Simulation summary

[HSE06 hybrid DFT] Mg3CdTe4 in P-43m, interstitial Si, an ordered alloy, with the pure elements as reservoirs (remark: a lower state may be missing; the guest may have taken a host atom's site; not checked against measurements): E_f(q = +4, EF = E_VBM) = -0.01 eV
[r2SCAN with HSE06 band edges] Hf1 O4 Zr1 in P-1, Rh-for-Hf substitution (Rh_Hf), chemically ordered alloy, growth conditions giving the lowest formation energy, Δμ(Rh) = -0.32 eV, Δμ(Hf) = -8.85 eV with respect to elemental Rh and Hf (remark: not checked against measurements): E_f(q = -4, EF = E_VBM) = 17.14 eV, E_form (EF at midgap) = 1.00 eV
[r2SCAN+rVV10 with HSE06 band edges] tetragonal Al1 Ga1 Sb2 in P-4m2, Ti-for-Ga substitution (Ti_Ga), chemically ordered alloy, growth conditions giving the lowest formation energy, Δμ(Ti) = -1.04 eV, Δμ(Ga) = -0.25 eV with respect to elemental Ti and Ga (remark: the defect may not keep this charge in a larger cell; not checked against measurements): E_f(q = -2, EF = E_VBM) = 4.53 eV
[r2SCAN with HSE06 band edges + a polaron self-interaction correction] tetragonal perovskite PbTiO₃, Br-for-O substitution (Br_O), Wyckoff site 1b, coordination number 1 with Ti ligands, mean distance 1.76 Å, optimal growth conditions for this dopant, elemental-referenced chemical potentials -1.69 eV (Br) and -2.69 eV (O) (remark: not checked against measurements): E_f(q = 0, EF = E_VBM) = 3.24 eV
[r2SCAN with HSE06 band edges] cubic Al3 In1 P4 in P-43m, Cu-for-Al substitution (Cu_Al), chemically ordered alloy, growth conditions giving the lowest formation energy, Δμ(Cu) = -0.08 eV, Δμ(Al) = -1.28 eV with respect to elemental Cu and Al (remark: the defect may not keep this charge in a larger cell; not checked against measurements): E_f(q = +3, EF = E_VBM) = 2.75 eV, E_f(q = +2, EF = E_VBM) = 2.38 eV
[HSE06 hybrid DFT] cubic Al1 Ga3 P4 in P-43m, interstitial Ru (Ruᵢ), ordered structure, atoms exchanged with the bulk elements (remark: a lower state may be missing; a hybrid suits this metal reservoir poorly; not checked against measurements): E_f(q = -2, EF = E_VBM) = 6.51 eV
[r2SCAN with HSE06 band edges] antiferroelectric PbZrO₃, vanadium-for-Pb substitution, site 4h, CN = 8 (O), d_avg = 2.73 Å, growth conditions minimizing the defect's E_form, μ_V − μ_V(element) = -3.65 eV, μ_Pb − μ_Pb(element) = 0 eV (remark: not checked against measurements): E_f(q = +3, EF = E_VBM) = -3.39 eV, E_f(q = +2, EF = E_VBM) = -1.67 eV, E_f(q = +1, EF = E_VBM) = 0.36 eV, E_f(q = 0, EF = E_VBM) = 3.01 eV, E_f(q = -1, EF = E_VBM) = 6.60 eV, E_f(q = -2, EF = E_VBM) = 10.06 eV
[r2SCAN+rVV10 with HSE06 band edges] γ-InSe in R3m, Sn on Se's site, on the 3a site with 3 In neighbours at a mean 2.65 Å, in the growth that favours it most, with chemical potentials relative to the elements of -0.15 eV for Sn and -1.31 eV for Se (remark: not checked against measurements): E_f(q = +2, EF = E_VBM) = 1.64 eV, E_f(q = +1, EF = E_VBM) = 2.08 eV
[r2SCAN with HSE06 band edges] orthorhombic Mg1 O2 Zn1 in Pmc2₁, interstitial Li (Liᵢ), chemically ordered alloy, growth conditions giving the lowest formation energy, Δμ(Li) = -1.38 eV with respect to elemental Li (remark: a lower state may be missing; the host itself is unstable; the chemical potentials are unsure; not checked against measurements): E_f(q = +1, EF = E_VBM) = -1.96 eV, E_form (EF at midgap) = -0.02 eV
[r2SCAN with HSE06 band edges] Aurivillius-phase SrBi₂Ta₂O₉ in Cmc2₁, Ru-for-Bi substitution (Ru_Bi), under the most favourable growth conditions for the dopant, Δμ_Ru = 0 eV and Δμ_Bi = -0.68 eV relative to the elemental phases (remark: an unsure finite-size correction; not checked against measurements): E_f(q = +5, EF = E_VBM) = -5.36 eV
[r2SCAN with HSE06 band edges] cubic CeO₂, interstitial Pd (Pdᵢ), dopant-favourable growth limit, μ_Pd − μ_Pd(elemental) = 0 eV (remark: a lower state may be missing; not checked against measurements): E_f(q = +3, EF = E_VBM) = -2.09 eV, E_f(q = +2, EF = E_VBM) = -0.83 eV, E_f(q = +1, EF = E_VBM) = 1.30 eV, E_f(q = 0, EF = E_VBM) = 3.81 eV, E_f(q = -1, EF = E_VBM) = 6.57 eV, E_form (EF at midgap) = 2.80 eV
[r2SCAN+rVV10 with HSE06 band edges] α-GeSe in Pnma, interstitial Pd (Pdᵢ), dopant-favourable growth limit, μ_Pd − μ_Pd(elemental) = -0.91 eV (remark: a lower state may be missing; not converged with the cell's size; not checked against measurements): E_f(q = -1, EF = E_VBM) = 2.75 eV
[r2SCAN+rVV10 with HSE06 band edges] monoclinic Bi1 Sb1 Te3 in P2/m, Ag-for-Sb substitution (Ag_Sb), chemically ordered alloy, growth conditions giving the lowest formation energy, Δμ(Ag) = -0.12 eV, Δμ(Sb) = -0.33 eV with respect to elemental Ag and Sb (remark: an unsure finite-size correction; not checked against measurements): E_f(q = -2, EF = E_VBM) = 0.67 eV, E_form (EF at midgap) = 0.06 eV
[r2SCAN+rVV10 with HSE06 band edges] zinc-blende InSb in F-43m, interstitial Co (Coᵢ), dopant-favourable growth limit, μ_Co − μ_Co(elemental) = 0 eV (remark: an unsure finite-size correction; a lower state may be missing; not converged with the cell's size; not checked against measurements): E_f(q = +2, EF = E_VBM) = 1.58 eV
[r2SCAN with HSE06 band edges] cubic Sc2O3 in Ia-3, Ta on Sc's site, on the 24d site with 6 O neighbours at a mean 2.12 Å, in the growth that favours it most, with chemical potentials relative to the elements of 0 eV for Ta and -2.91 eV for Sc (remark: not checked against measurements): E_f(q = +2, EF = E_VBM) = -7.56 eV, E_f(q = +1, EF = E_VBM) = -3.02 eV, E_f(q = 0, EF = E_VBM) = 1.62 eV, E_f(q = -1, EF = E_VBM) = 6.60 eV, E_f(q = -2, EF = E_VBM) = 12.01 eV, E_f(q = -3, EF = E_VBM) = 17.68 eV
[r2SCAN+rVV10 with HSE06 band edges] cubic Al4 As1 Sb3 in P-43m, interstitial O (Oᵢ), chemically ordered alloy, growth conditions giving the lowest formation energy, Δμ(O) = -5.29 eV with respect to elemental O (remark: a lower state may be missing; the defect may not keep this charge in a larger cell; not checked against measurements): E_f(q = +2, EF = E_VBM) = 3.30 eV